DFT results

With r2SCAN meta-GGA, we obtain for HoZnAsO [No. 129] an electrons per atom (filled shells, As 4p) of 4.5, a band centre from the valence band top (filled shells, As 4p) of -2.80 eV, an electrons per atom (filled shells, O 2p) of 4.9 and a band centre from the valence band top (filled shells, O 2p) of -4.50 eV. With HSE06 hybrid DFT, we obtain for NaLaRu₂O₈ [No. 1] a calculated least direct gap of 2.46 eV. Calculations on VSe₂F₅ [No. 2] with r²SCAN+U+rVV10 shifted to the HSE06 gap yield a refractive index at 589 nm (along a) of 0.15, a refractive index at 589 nm (at 16° from c) of 1.79 and a refractive index at 589 nm (at 27° from b) of 2.47. With r²SCAN+rVV10, we obtain for Rb₂SnAs₂ [No. 72] an electrons per atom (filled shells, Rb 4p) of 6.0, a band centre from the valence band top (filled shells, Rb 4p) of -11.79 eV, an electrons per atom (filled shells, Sn 5s) of 1.3, a band centre from the valence band top (filled shells, Sn 5s) of -7.57 eV, an electrons per atom (filled shells, Sn 5p) of 2.3 and an electrons per atom (filled shells, As 4s) of 1.7.